DFT results

According to r²SCAN on r²SCAN+rVV10 geometries, a surface O atom (bonded to 2 Zr, and to C of the adsorbate; 0.6 Å below the adsorbate-free surface's top heavy atom) beside intact adsorbed CF3COOH on hydroxylated monoclinic ZrO2(-111), with 4.5 bridging OH per nm² (coverage 0.75 per nm²) (remark: at best metastable, as a reacted form is lower; a bond of the surface opens) has a Bader charge of O (ground state) of -1.29 e and a Bader charge of O (with the core hole, counting its charge) of -0.77 e.

At the r2SCAN level, the complex formed by an Al dopant on a Si site and the O vacancy in hafnon (hafnium orthosilicate) (charge +1, atom: O with 1 Al at 1.71 Å and 2 Hf at 2.03 to 2.27 Å, 1.7 Å from the defect) shows a Bader charge of O (ground state) of -1.42 e and a change in the Bader charge of O (from the perfect crystal) of 0.06 e.

At the r²SCAN on r²SCAN+rVV10 geometries level, an O atom (bonded to 3 Pt of the surface) of the adsorbed product of the step OMe* → O* + CH3* (earlier: OMe is adsorbed alone) on clean Pt(111) surface (coverage 0.94 per nm²) (remark: the program warned about the relaxation's electronic state; the product may have lower forms) shows a Bader charge of O (ground state) of -0.73 e, a Bader charge of O (with the core hole, counting its charge) of -0.61 e and an adsorbate's gain of Bader electrons with the core hole (which overstates the charge transfer) of 0.89.

At the r2SCAN level, the complex formed by an Al dopant on a La site and an O self-interstitial in hexagonal lanthanum(III) oxide (charge -2) shows a Bader charge of O (one atom 5.5 Å from the defect's centre) of -1.41 e and a Bader charge of La (mean over 2 atoms 6.3 Å from the defect's centre) of 2.07 e.

According to r²SCAN on r²SCAN+rVV10 geometries, a surface O atom (bonded to Si, and to Hf of the adsorbate; 0.3 Å below the adsorbate-free surface's top heavy atom) beside the adsorbed product of the step O-Hf(NEtMe)3* + H2S → O-Hf(NEtMe)2(SH)* + HNEtMe (earlier: Hf(NEtMe)4 binds at O-H and loses NEtMe as HNEtMe) on (101) surface of α-cristobalite SiO2 with a single-silanol density of 4.9 nm⁻² (coverage 0.61 per nm²) (remark: the product may have lower forms) has a Bader charge of O (ground state) of -1.48 e and a Bader charge of O (with the core hole, counting its charge) of -0.84 e.

According to r2SCAN, the complex formed by a Hf dopant on an Al site and the Al vacancy in rhombohedral perovskite lanthanum aluminum oxide (charge -2, atom: O with 1 Al at 1.80 Å and 4 La at 2.38 to 2.73 Å, 2.1 Å from the defect) has a Bader charge of O (ground state) of -1.44 e and a change in the Bader charge of O (from the perfect crystal) of 0.11 e.

At the r²SCAN on r²SCAN+rVV10 geometries level, a surface O atom (bonded to 2 H and Al; donating an H bond to Br, donating an H bond to O; level with the adsorbate-free surface's top heavy atom) beside reacted HBr (split into Br (with no bond to the surface) and H (on O)) on AlN(0001) with 0.75 ML OH and 0.25 ML H2O together capping every top Al atom (coverage 1.00 per nm²) (remark: the slab has an unscreened polarization field; the surface is metastable, as it has a lower form; other products may be lower) shows a Bader charge of O (ground state) of -1.48 e and a Bader charge of O (with the core hole, counting its charge) of -0.89 e.

At the r²SCAN on r²SCAN+rVV10 geometries level, a surface O atom (bonded to H and Hf; 0.4 Å above the adsorbate-free surface's top heavy atom) beside intact adsorbed Ti(OMe)4 on hydroxylated monoclinic HfO2(-111), with 2.3 terminal OH and 2.3 bridging OH per nm² (coverage 0.76 per nm²) (remark: a bond of the surface opens) shows a Bader charge of O (ground state) of -1.30 e and a Bader charge of O (with the core hole, counting its charge) of -0.80 e.

At the r2SCAN level, Si on Al's site next to interstitial O in alpha-Al2O3 (space group R-3c) (charge -3) shows a Bader charge of O (one atom 0.2 Å from the defect's centre) of -1.68 e, a Bader charge of Al (one atom 1.8 Å from the defect's centre) of 2.51 e, a Bader charge of Al (one atom 1.9 Å from the defect's centre) of 2.50 e, a Bader charge of Al (one atom 2.0 Å from the defect's centre) of 2.51 e, a Bader charge of O (one atom 2.1 Å from the defect's centre) of -1.67 e and a Bader charge of O (mean over 2 atoms 2.2 Å from the defect's centre) of -1.65 e.

At the r²SCAN on r²SCAN+rVV10 geometries level, a surface O atom (bonded to 3 Zn, and to Si of the adsorbate; 0.1 Å below the adsorbate-free surface's top heavy atom) beside reacted Si2H6 (split into H4Si2 (on O and Zn) and 2 × H (on Zn)) on bare wurtzite ZnO(10-10) (coverage 0.75 per nm²) (remark: other products may be lower) shows a Bader charge of O (ground state) of -1.48 e and a Bader charge of O (with the core hole, counting its charge) of -0.91 e.

At the r2SCAN level, the complex formed by a Ca dopant on a Ga site and a Hf dopant on a Ga site in β-gallia (charge 0, on the Ga site with 6 O at 1.94 to 2.07 Å) shows a Bader charge of O (mean over 3 atoms 3.6 Å from the defect's centre) of -1.31 e, a Bader charge of Ga (one atom 4.1 Å from the defect's centre) of 2.00 e, a Bader charge of Ga (one atom 4.2 Å from the defect's centre) of 2.00 e, a Bader charge of Ga (one atom 4.6 Å from the defect's centre) of 2.00 e and a Bader charge of Ga (one atom 4.7 Å from the defect's centre) of 2.00 e.

According to r²SCAN on r²SCAN+rVV10 geometries, a surface O atom (bonded to Si, and to Ti of the adsorbate; accepting an H bond from N; 0.1 Å above the adsorbate-free surface's top heavy atom) beside reacted Ti(NMe2)4 (turned into C8H25N4Ti (with H from the slab, on O)) on β-Si3N4(0001) with 6.0 OH and 6.0 NH per nm² (coverage 0.67 per nm²) (remark: the surface is metastable, as it has a lower form; other products may be lower) has a Bader charge of O (ground state) of -1.54 e and a Bader charge of O (with the core hole, counting its charge) of -0.89 e.